DFT results

crystal, space group, method, Fermi-level density of states [per eV per atom]
RhPt6Cu2, P42/mnm, r2SCAN meta-GGA, 1.05
Sc-Zn-Ga-Sn compound ScZnGaSn, "Pmmm, orthorhombic", r2SCAN meta-GGA, 0.42
BaRh6Sb4, P-6m2, r2SCAN meta-GGA, 0.55
CaPt2As2, P4/nmm, r2SCAN meta-GGA, 0.52
LaAlSi (lanthanum aluminum silicide), "I-4m2, tetragonal", r2SCAN meta-GGA, 0.17
Ag2PbAuBr8, P2/m, r²SCAN+rVV10, 0.46
Cu2NiTi3S8 (copper nickel titanium sulfide), "R-3m, rhombohedral", r2SCAN meta-GGA, 0.075
NiCoMnS3 (nickel cobalt manganese sulfide), "P21/m, monoclinic", r²SCAN+rVV10, 0.28
Nb3AuC, Cmcm, r2SCAN meta-GGA, 0.69
Mg-In-Al compound Mg5InAl2, "I4/mcm, tetragonal", r2SCAN meta-GGA, 0.37
ScRhAl5, P4/mmm, r2SCAN meta-GGA, 0.30
Ta3WSe8 (tantalum tungsten selenide), "Cm, monoclinic", r²SCAN+rVV10, 0.16
TaVP (tantalum vanadium phosphide), "Pnma, orthorhombic", r2SCAN meta-GGA, 0.57
Ni6Ca3Sb4As2, "Immm, orthorhombic", r2SCAN meta-GGA, 0.48
Ba2NiRh2, Immm, r2SCAN meta-GGA, 0.57
V2CSe2, "R-3m, rhombohedral", r²SCAN+rVV10, 0.21
Pr-Zn-Al compound PrZn2Al2, "I4/mmm, tetragonal", r2SCAN meta-GGA, 0.27
Rb2Au3Sn2, P21/c, r2SCAN meta-GGA, 0.32
Pt-Ag-Au compound PtAg6Au5, "Immm, orthorhombic", r2SCAN meta-GGA, 0.23
ordered Sc2Te0.5Se0.5, "P21/m, monoclinic", r2SCAN meta-GGA, 0.65
Y2W4Zn3C3, C2/c, r2SCAN meta-GGA, 0.46
Ca2PtGaO6, P21/c, r2SCAN meta-GGA, 0.42
MoCr2Ir5, Fmm2, r2SCAN meta-GGA, 0.54
Ti2TaAu, P4/mmm, r2SCAN meta-GGA, 0.93